Calculated properties

clean Si(001)-2×1, band of the rock of SiH2 bonded to two Ge (one mode per cell) at the reacting site after the step SiH2(g) → SiH2* (at neighbouring atoms of two dimers in one row (bare Ge and bare Ge)), 2.4 nm² cell; r²SCAN+rVV10 (remark: not checked against measurements; this method's intensities are noisy on Si and Ge, and weak ones by twofold or more; the product may have lower forms); IR intensity per cell from the dynamic dipole normal to the surface: 0.8 km/mol
amorphous SiO2 slab bearing 4.1 OH per square nanometer of surface, band of the antisymmetric C-H stretch of CH2 bonded to C and Si (mixed with the antisymmetric C-H stretch of CH2 bonded to two C; one mode per cell) at the reacting site after the step O-H* + Si(nPr)Cl3 → O-Si(nPr)Cl2* + HCl, in-plane cell area of 1.5 nm²; DFT (PBEsol) (remark: not checked against measurements; one small patch, and a learned potential made the glass; the product may have lower forms; rough, from few k-points); IR band intensity per simulation cell (sum over both field directions parallel to the surface): 1.6 km/mol